InAs:Sn (F-43m, N_Sn = 2.8×10²⁰ cm⁻³, 1.56% of In sites), ordered neutral dopants, r2SCAN+rVV10 lattice parameters of the pristine host, spin-orbit coupling neglected; DFT (r2SCAN) (remark: not checked against measurements; the Fermi level is uncertain; the sampled k-points may miss some valleys); Fermi energy E<sub>F</sub> above the conduction-band minimum (CBM) 1.195 eV